Calculated properties

crystal  theory  remark  d_min(adatom–W) at the lowest-energy adsorption site [Å]  had at the global-minimum site (zero at the clean surface's outermost atom) [Å]  Bader charge at the lowest-energy site [e]  adatom local spin magnetic moment, magnitude, by Hirshfeld analysis at the energetically most favourable site [Bohr magnetons]
Zn adatom on W(100)  r2SCAN+rVV10  the slab's magnetism may be an artefact  2.65  1.34  -0.30  0.00